Calculated properties

When a single Co adatom on Cu(100) with Zn in a quarter of its top layer is calculated with r2SCAN+rVV10 (remark: the added element's arrangement is assumed), the d_TS(ad–Cu), shortest, lowest-barrier hop is 2.29 Å, the height above the topmost atom of the clean surface at the saddle point of the lowest-barrier hop is 1.81 Å, the Bader charge at the transition state of the lowest-barrier hop is 0.11 e and the magnitude of the Hirshfeld atomic spin population N↑ − N↓ of the adatom at the easiest hop's saddle point is 2.17 μB.